Calculated properties

Within LAK, interstitial F in a stack of orthorhombic Hf0.5Zr0.5O2 between TiN(111) electrodes with 5.6 more O per nm² (2.1 angstrom from the electrode's outer atomic plane at interface no. 2, 6.3×10¹³ per square centimetre) (remark: one site in one model) is found to have a number of electrons the electrode gains from the defect, from Bader analysis of -0.31 and a Bader charge on F of -0.80 e.
Within PBE0-D3(BJ) on r²SCAN+rVV10 geometries, the reaction Si-H + NH3 → Si-NH2 + H2 of one molecule with one Si-H bond in a-SiCN:H with 39 at.% H (modeled as Si₃₆N₂₂C₂₈H₅₄) (at one 1.49 Å Si–H bond selected for a low transition-state energy, attacked Si coordinated by 1 H, 1 N and 2 C, leaving H by 1 Si) (remark: barely checked against measurements; the glass is a bond-switching model; probably about 0.2 eV too low, to judge by coupled cluster on molecules; the highest of 2 saddles) is found to have a transition-state energy relative to the gas-phase molecule and pristine glass of 0.98 eV and an activation energy relative to the molecule's lowest-energy state next to the bond of 1.58 eV.
Within HSE06 (relaxed in HSE06), interstitial oxygen in amorphous InGaZnO₄ (site with a peroxide configuration at q = 0, O–Ga = 1.91 Å and O–In = 2.63 Å on one O, O–In = 2.17 and 2.24 Å on the other, E_F at the CBM, referenced to ½O₂) (remark: a learned potential made the glass; not checked against measurements, and a related check on crystals missed; one site in one model; includes a lasting rearrangement of the glass) is found to have a formation energy of the defect in the -2 charge state of -1.39 eV.
a shorted capacitor of tetragonal (P4mm) PbTiO3 (001) between Pt(001) electrodes (17 cation planes thick, ending in TiO2, fcc Pt strained to fit the film, abrupt single-domain model, with Sn in place of all the outermost cations at its top interface, polarized toward the top interface, planes counted from the interface that the polarization points away from) was studied in r²SCAN+rVV10 (remark: not checked against measurements), where its layer-resolved out-of-plane cation–anion polar shift (cation layer 1) equals 0.34 Å, its layer-resolved out-of-plane cation–anion polar shift (cation layer 2) equals 0.56 Å, its layer-resolved out-of-plane cation–anion polar shift (cation layer 3) equals 0.40 Å, its layer-resolved out-of-plane cation–anion polar shift (cation layer 4) equals 0.57 Å, its layer-resolved out-of-plane cation–anion polar shift (cation layer 5) equals 0.39 Å and its layer-resolved out-of-plane cation–anion polar shift (cation layer 6) equals 0.58 Å.
the gas-phase reaction Ge(NEt2)4 + H2O → Ge(NEt2)3(OH) + HNEt2 was studied in r²SCAN-D4//PBE0-D3(BJ) (remark: not checked against measurements; the barrier from the reactants' complex may be much higher), where its ΔH^‡ at 298 K for one step, referenced to isolated reactants equals 62.1 kJ/mol.
the reaction CH₃C(O)OOH + SiHF₂(GeH₃) → CH₃COOH + SiHF₂(OGeH₃) in aqueous solution (solutes in molecular (undissociated) form, 1 M in pure water, implicit solvation only) was studied in ωB97M-V/SMD//B3LYP-D4 (remark: checked against only a few measurements), where its Gibbs free energy of reaction at 25 °C equals -483.2 kJ/mol and its electronic reaction energy ΔE equals -491.1 kJ/mol.
One impact of a neutral 14.3 eV Xe atom on bare Pt(111) (incident at 45° from the normal, on a line that passes 1.40 Å from Pt at the top and 1.12 Å from Pt at the top, slab at 0 K, depths below the host's highest atom, negative above it) was studied in r²SCAN molecular dynamics (remark: one trajectory, not a mean), where its projectile depth at 1.3 fs equals -4.30 Å, its projectile depth at 16.5 fs equals -3.80 Å, its projectile depth at 30.6 fs equals -3.34 Å, its projectile depth at 44.8 fs equals -2.88 Å, its projectile depth at 59 fs equals -2.42 Å and its projectile depth at 73.7 fs equals -1.98 Å.
gaseous RhOBr2⁺ (triplet, cation of: dibromooxorhodium) was studied in r²SCAN-D4//ωB97X-D3(BJ), where its electronic energy of the S = 2 state relative to the S = 1 state equals 1.73 eV.
Within ωB97M-V//ωB97X-D3(BJ), the gas-phase ion-pair formation e⁻ + NMe2Pr → CH2NMe2⁺ + C2H5⁻ + e⁻ (parent molecule: N,N-dimethylpropylamine) (remark: not checked against measurements) is found to have a 0 K thermochemical limit for the reaction of 9.09 eV.
CO adsorbed on bare Ni(111) (coverage 1.20 per nm², intact) was studied in r²SCAN+rVV10, where its deformation energy of the surface equals 0.05 eV, its adsorbate deformation energy equals 0.14 eV, its interaction energy of the deformed adsorbate and surface equals -2.22 eV, its E_c^nl contribution to E_ads equals -0.16 eV, its ZPE change on adsorption equals 0.05 eV and its highest-frequency harmonic mode of the adsorbate equals 1812 1/cm.
Within harmonic transition-state theory on r²SCAN+rVV10//rev-vdW-DF2, the elementary step *SiCl₃OC(CH₃)(CHC(CH₃)(O)) → *SiCl₂OC(CH₃)(CHC(CH₃)(O)) + *Cl on the Si termination of IrSi(011) (cell axes b < a < c) (remark: the same calculation in rev-vdW-DF2 missed its lab check on barriers) is found to have a 300 °C reverse rate constant per site at unit coverages, log10(k/s⁻¹) of -7.4 and a log10 of the reactive sticking coefficient at 300 °C of 0.0.
the reaction Al(C2H5)* → Al* + C2H5* on Al/Ni-terminated NiAl(110) was studied in r²SCAN+rVV10//rev-vdW-DF2 (remark: the same calculation in rev-vdW-DF2 missed its lab check), where its E_TS − E_IS, with the adsorbed reactant as initial state equals 1.60 eV.